Computed values

* vanadium trialuminide (Al3V) (No. 139), interstitial vanadium, V-V dumbbell on V's site, lowest such form found, D022 structure: PBEsol + dilute-defect thermodynamics (remark: not checked against measurements) apparent activation energy of defect formation at 300 °C in the perfectly stoichiometric compound 4.76 eV, E_f^eff (300 °C, 0.2 at.% excess Al) 6.02 eV, E_f^eff (300 °C, 0.2 at.% excess V) 3.81 eV
* cobalt monosilicide (CoSi) (No. 198), Si_i, in an open site, not as a dumbbell, lowest such form found: PBEsol + dilute-defect thermodynamics (remark: not checked against measurements) apparent activation energy of defect formation at 300 °C in the perfectly stoichiometric compound 7.00 eV, E_f^eff (300 °C, 0.2 at.% excess Co) 7.67 eV, E_f^eff (300 °C, 0.2 at.% excess Si) 5.64 eV
* tantalum disilicide (TaSi2) (No. 180), V_Ta: PBEsol + dilute-defect thermodynamics (remark: the same calculation in r2SCAN missed its lab check on diffusion in compounds) apparent activation energy of defect formation at 300 °C in the perfectly stoichiometric compound 2.10 eV, E_f^eff (300 °C, 0.2 at.% excess Si) -0.02 eV, E_f^eff (300 °C, 0.2 at.% excess Ta) 4.23 eV
* RhSi (P213), Si on Rh's site paired with interstitial Rh, lowest such form found: PBEsol + dilute-defect thermodynamics (remark: not checked against measurements) apparent activation energy of defect formation at 300 °C in the perfectly stoichiometric compound 5.21 eV, E_f^eff (300 °C, 0.2 at.% excess Rh) 6.20 eV, E_f^eff (300 °C, 0.2 at.% excess Si) 3.89 eV